First-principles data

HSE06 + one-dimensional multiphonon theory run on ordered Hf0.5Zr0.5O2 (Pc), O self-interstitial (O_i), M_tot = 0 μ_B at q = +2, M_tot = 1 μ_B at q = +1, metastable state at q = +1 (remark: one charge is never the lowest (negative U); the carrier changes its orbital on the way; the host also self-traps holes; such values missed their lab check badly, and real capture can be far faster) finished: direct multiphonon capture cross-section at 300 K (hole capture at charge +1) = 3.8e-19 cm², direct multiphonon capture cross-section at 150 K (hole capture at charge +1) = 4.7e-21 cm², direct multiphonon capture cross-section at 450 K (hole capture at charge +1) = 3.6e-18 cm², direct multiphonon capture coefficient at 300 K (hole capture at charge +1) = 2.8e-12 cm³/s, activation energy of the capture cross-section near 300 K (hole capture at charge +1) = 0.16 eV
DD-r²SCAN + one-dimensional multiphonon theory with HSE06 coupling run on C (Fd-3m), B–vacancy pair (BC–VC), spin-polarized, total moment 1 μB at charge state -2 and 0 μB at charge state -3 (remark: the pair isn't bound at some charges; an unsure charge correction; the repulsion is overstated; such values missed their lab check badly, and real capture can be far faster) finished: direct multiphonon capture cross-section at 300 K (electron capture at charge -2) = 1.3e-21 cm²
HSE06 + one-dimensional multiphonon theory run on Si, Bi–Sb defect pair (BiSi–SbSi), spin-polarized, total moment 1 μB at charge state +1 and 0 μB at charge state 0 (remark: it has rearranged away from the named sites; the pair isn't bound at some charges; one vibration describes it poorly; such values missed their lab check badly, and real capture can be far faster) finished: direct multiphonon capture cross-section at 300 K (hole capture at charge 0) = 1.1e-20 cm², direct multiphonon capture cross-section at 150 K (hole capture at charge 0) = 6.8e-24 cm², direct multiphonon capture cross-section at 450 K (hole capture at charge 0) = 4.4e-19 cm², direct multiphonon capture coefficient at 300 K (hole capture at charge 0) = 1.7e-13 cm³/s, activation energy of the capture cross-section near 300 K (hole capture at charge 0) = 0.25 eV
DD-r²SCAN + one-dimensional multiphonon theory with HSE06 coupling run on alpha-quartz SiO2 (P3221), F on O's site next to Hf on Si's site, net spin 1 μB at charge 0 and 0 μB at charge -1, in a metastable form at charge -1 (remark: it has rearranged away from the named sites; one charge is never the lowest (negative U); one vibration describes it poorly; such values missed their lab check badly, and real capture can be far faster) finished: direct multiphonon capture cross-section at 300 K (electron capture at charge 0) = 1.6e-19 cm²